Simulation summary

[LAK on r²SCAN geometries] low-density amorphous InGaZnO4 (4.75 g/cm³), Ga atom (bonded to 4 O at 1.84 to 1.93 Å), pristine, quenched model 2 (remark: such values missed their lab check; a learned potential made the glass): quadrupole coupling C_Q of ⁷¹Ga = 35.2 MHz